First-principles data

[r2SCAN+rVV10] Ta2Te3 [P6_3/mmc]: bulk elastic modulus = 49 GPa
[r2SCAN+U+rVV10] Pb2Mn5O12 [P-1]: bulk elastic modulus = 72 GPa
[r2SCAN] ZrW3N6 [P63/mcm]: bulk elastic modulus = 238 GPa
[r2SCAN] Sc3MgB4H [P3m1]: bulk elastic modulus = 115 GPa
[r2SCAN+rVV10] Bi31MoAs16S32 [Pm]: bulk elastic modulus = 38 GPa
[r2SCAN] YAl3C3 [R3m]: bulk elastic modulus = 164 GPa
[r2SCAN+rVV10] sudovikovite (PtSe2): bulk elastic modulus = 46 GPa
[r2SCAN] ScTlB [R-3m]: bulk elastic modulus = 93 GPa
[r2SCAN] Tl8Al4Si2Te3Se11 [P1]: bulk elastic modulus = 14 GPa
[r2SCAN] CrB-type ThRu: bulk elastic modulus = 120 GPa
[PBEsol] orthorhombic LaYO3: bulk elastic modulus = 145 GPa
[r2SCAN+U+rVV10] Co2TiSi4O12 [P-1]: bulk elastic modulus = 81 GPa
[r2SCAN] Hf26Nb2Mo4C19N13 [P4/mmm]: bulk elastic modulus = 263 GPa
[r2SCAN] Ni26Pt5AuGe31B [Pm]: bulk elastic modulus = 149 GPa
[r2SCAN] MoRu7 [P-6m2]: bulk elastic modulus = 329 GPa
[r2SCAN+rVV10] CsSc5Hf2S12 [C2/m]: bulk elastic modulus = 37 GPa